DFT results

Task: estimate the r²SCAN with HSE06 band edges result for an Y dopant on a Ba site (YBa) in rhombohedral barium orthophosphate (Ba3(PO4)2) (R-3m) (site at 0 0 0, multiplicity 3, Wyckoff letter a).
Answer: ZPL (h⁺ capture at q = -3) 5.80 eV, lattice relaxation energy for hole capture by the -3 charge state 2.56 eV, mean phonon energy ħω for hole capture at q = -3 34 meV, lower bound on the HR factor for hole capture at charge -3 74.7, classical barrier ΔEb for non-radiative hole capture in the -3 charge state 1.03 eV and luminescence peak if a centre of charge -3 captures a hole radiatively 3.25 eV